DFT results

## Ba2TiBiSe6 (R-3)
r²SCAN-L results
remark: doubtful: the average over energy may be far from the value at the Fermi level itself, and can even change the other way
DOS within ~0.2 eV of EF: 0.653 states/eV per atom

## Si7C (Pm)
revTPSS results
DOS within ~0.2 eV of EF: 0.076 states/eV per atom

## BaIrCu2 (R-3m), on the lattice of BaNiCu2
LDA results
DOS within ~0.2 eV of EF: 0.577 states/eV per atom
average Fermi velocity: 3.863 10⁵ m/s

## Co2Au3In2Bi (Pmm2), under 4 GPa
PBEsol results
DOS within ~0.2 eV of EF: 0.866 states/eV per atom
near-EF spin polarization: -54.15 %
largest atomic spin magnetic moment: 1.395 μB

## ZrNi2Cd5 (I4/mmm)
SOGGA results
DOS within ~0.2 eV of EF: 0.489 states/eV per atom

## ordered GaP0.2As0.8 (R-3m), at the lattice parameters of In5PAs4
MS-PBEl results
DOS within ~0.2 eV of EF: 0.514 states/eV per atom

## VFeGaC (P-3m1)
r2SCAN results
DOS within ~0.2 eV of EF: 0.588 states/eV per atom
near-EF spin polarization: -24.97 %
isotropic shear modulus μ (Hill approximation): 101.7 GPa
VRH Young's modulus: 258.6 GPa
stiffness matrix element C11: 318.2 GPa
stiffness matrix element C12: 101.1 GPa

## AuAlTi2O6 (P4/mmm), at 6 GPa
r2SCAN results
remark: doubtful: the average over energy may be far from the value at the Fermi level itself, and can even change the other way
DOS within ~0.2 eV of EF: 0.172 states/eV per atom

## Y2Ni5Si2 (P4/mmm)
HSE06 results
DOS within ~0.2 eV of EF: 0.349 states/eV per atom
isotropic shear modulus μ (Hill approximation): 52.22 GPa
VRH Young's modulus: 138.2 GPa
stiffness matrix element C11: 183.8 GPa
stiffness matrix element C12: 86.79 GPa
stiffness matrix element C13: 115.2 GPa

## V2Al (I4/mmm)
r2SCAN results
DOS within ~0.2 eV of EF: 0.831 states/eV per atom
average Fermi velocity: 3.020 10⁵ m/s
isotropic shear modulus μ (Hill approximation): 98.03 GPa
VRH Young's modulus: 244.4 GPa
stiffness matrix element C11: 254.2 GPa
stiffness matrix element C12: 141.2 GPa

## alpha-Ti (P63/mmc)
AM05 results
DOS within ~0.2 eV of EF: 1.115 states/eV per atom
average Fermi velocity: 2.733 10⁵ m/s

## Sc4Pt3Zn (P4/mmm)
PBEsol results
DOS within ~0.2 eV of EF: 0.576 states/eV per atom

## MgIrNiIn (F-43m)
rSCAN results
DOS within ~0.2 eV of EF: 0.462 states/eV per atom
average Fermi velocity: 5.177 10⁵ m/s

## NbW2CN2 (Amm2)
SCAN results
DOS within ~0.2 eV of EF: 0.307 states/eV per atom

## Lu3Zn4Si2 (P-62m)
AM05 results
DOS within ~0.2 eV of EF: 0.341 states/eV per atom

## SrPd3B (Imma)
HISS results
DOS within ~0.2 eV of EF: 0.212 states/eV per atom